Within DFT (r2SCAN), a vanadium-for-Al substitution in Mo3Al (space group Pm-3n) is found to have a Bader charge of V of 0.73 e, a magnetic moment of V of 0 μB, a relaxation volume of 0.7 Å³ and a shortest V-Mo distance of 2.75 Å.
Vanadium diffusion via vacancies in tantalum mononitride (TaN) (space group P-62m) (replacing tantalum, with a tantalum-site vacancy as its partner) was studied in DFT (r2SCAN), where its Bader charge of V (at the transition state) equals 1.55 e, its magnetic moment of V (at the transition state) equals 0.4 μB, its relaxation volume (at the transition state) equals -4.2 Å³ and its shortest V-N distance (at the transition state) equals 2.09 Å.
Within DFT (r2SCAN), vanadium diffusion via vacancies in OsAl (space group Pm-3m) (replacing aluminum, with an aluminum-site vacancy as its partner) is found to have a Bader charge of V (at the transition state) of 1.19 e, a magnetic moment of V (at the transition state) of 0 μB, a relaxation volume (at the transition state) of 0.5 Å³ and a shortest V-Os distance (at the transition state) of 2.31 Å.
Within r2SCAN+rVV10, single V atom on freestanding 1T-HfSe2 monolayer with one Se vacancy in the top Se layer (landing site for approach from below) is found to have a Bader charge of V of 0.63 e, a shortest V-Se distance of 2.37 Å and a shortest V-Hf distance of 2.88 Å.
Within DFT (r2SCAN), V on Si's site in Ni3Si (space group Pm-3m) is found to have a Bader charge of V of 1.16 e, a magnetic moment of V of 0 μB, a relaxation volume of 1.7 Å³ and a shortest V-Ni distance of 2.45 Å.